First-principles data

Calculations on TiNb2Si2C5 in P3m1 (on the lattice of ZrNb2Si2C5) with HSE06 yield a DOS near E_F (about ±0.2 eV) of 0.328 states/eV per atom.